Simulation summary

At the SG4 level, the cesium copper zirconium telluride Cs2Cu2ZrTe4 [C2] (remark: doubtful: it includes the strain energy of another functional's geometry) shows an energy relative to the C222 ordering with 100% unlike pairs of 121.3 meV per atom.
At the HSE06 hybrid DFT level, the cesium copper hafnium selenide Cs2Cu2HfSe4 [C2] shows an energy relative to the C222 ordering with 100% unlike pairs of 134.6 meV per atom.